First-principles data

Zr3C, (11-20) film, about 8 Å thick, with Ta for the outermost Zr; DFT (LDA); density of states within about 0.2 eV of the Fermi level: 1.153 states/eV per atom
Ba, (0001) film, about 14 Å thick, with Eu for the outermost Ba; DFT-PBEsol (remark: doubtful); density of states within about 0.2 eV of the Fermi level: 1.375 states/eV per atom
(100) Co1 Ge1 V1 surface in Pnma, 14.9-Å-thick slab; BEEF-vdW; density of states within about 0.2 eV of the Fermi level: 0.704 states/eV per atom
(110) Pd3 Ta2 surface in I4/mmm, 7.9-Å-thick slab; DFT-HSE06; density of states within about 0.2 eV of the Fermi level: 0.586 states/eV per atom
(100) Ag3 Co5 surface in Imm2, 5.3-Å-thick slab; DFT-PBEsol; density of states within about 0.2 eV of the Fermi level: 1.124 states/eV per atom; spin polarisation near the Fermi level: -75.01 %; largest spin moment on one atom: 1.879 μB
(110) Ir1 Rh4 surface in I4/m, 4.2-Å-thick slab; DFT-HSE06; density of states within about 0.2 eV of the Fermi level: 1.135 states/eV per atom
ScPtSn in F-43m, (110) surface, 11.2 Å film; DFT-PBEsol; density of states within about 0.2 eV of the Fermi level: 0.702 states/eV per atom
Ge1 Hf1 Nb2, (001)-oriented film, ≈8-Å-thick layer with the outermost Nb substituted by V, indices in the ordered crystal's lattice basis; vdW-DF-C09; density of states within about 0.2 eV of the Fermi level: 1.025 states/eV per atom
(10$\bar{1}$0) Au1 Ga1 Pd2 Sc4 surface in R$\bar{3}$m, 5.4-Å-thick slab; MS1; density of states within about 0.2 eV of the Fermi level: 0.726 states/eV per atom
VPt2SSe5 in Cm; rVV10; density of states within about 0.2 eV of the Fermi level: 0.300 states/eV per atom; spin polarisation near the Fermi level: 64.69 %; shear modulus (Hill average): 21.97 GPa; Young's modulus (Hill average): 56.72 GPa; largest spin moment on one atom: 1.114 μB; Poisson's ratio (Hill average): 0.291
Ba2ZnIn in Fm-3m, (110) surface, 11.6 Å film; AM05; density of states within about 0.2 eV of the Fermi level: 0.892 states/eV per atom
C3 Hf1 Zr2 in I4/mmm; r²SCAN+D3(BJ)+SOC; density of states within about 0.2 eV of the Fermi level: 0.119 states/eV per atom
Al1 Cu2, (10$\bar{1}$0)-oriented film, ~11 Å thick ({211} of the parent cubic lattice); TASK; density of states within about 0.2 eV of the Fermi level: 0.291 states/eV per atom
(10$\bar{1}$0) Bi1 La3 Se2 surface in P$\bar{3}$m1, 11.4-Å-thick slab; DFT-PBEsol; density of states within about 0.2 eV of the Fermi level: 0.661 states/eV per atom
Ni6 Sb1 Te2 in I4mm; DFT-r2SCAN; density of states within about 0.2 eV of the Fermi level: 0.650 states/eV per atom
(10$\bar{1}$1) Se2 Y3 surface in R$\bar{3}$c, 8.5-Å-thick slab; DFT-PBEsol; density of states within about 0.2 eV of the Fermi level: 0.856 states/eV per atom
(100) N1 Ti1 V1 surface in P2$_1$/c, 10.0-Å-thick slab; DFT (LDA); density of states within about 0.2 eV of the Fermi level: 0.773 states/eV per atom
P1 Se2 Ti2 in R$\bar{3}$m, two-dimensional crystal, 2L; DFT (LDA); density of states within about 0.2 eV of the Fermi level: 0.415 states/eV per atom
Pd1 Sr1 Te1 in P$\bar{6}$m2; r²SCAN+SOC; density of states within about 0.2 eV of the Fermi level: 0.060 states/eV per atom
Ag1 Al1 Zr1, (001)-oriented film, ≈11-Å-thick layer with the outermost Ag substituted by Au, indices in the ordered crystal's lattice basis; DFT-PBEsol; density of states within about 0.2 eV of the Fermi level: 0.643 states/eV per atom
(100) Cu1 O1 surface in I4/m, 6.8-Å-thick slab; DFT-PBEsol; density of states within about 0.2 eV of the Fermi level: 0.612 states/eV per atom
WIr3 in Pmmn; r²SCAN+SOC; density of states within about 0.2 eV of the Fermi level: 0.577 states/eV per atom
TiMo6 in Fmmm, (010) surface, 11.1 Å film; DFT-PBEsol; density of states within about 0.2 eV of the Fermi level: 0.866 states/eV per atom
(001) C3 Mo1 Ti3 surface in Cmcm, 4.3-Å-thick slab; BEEF-vdW (remark: doubtful); density of states within about 0.2 eV of the Fermi level: 0.213 states/eV per atom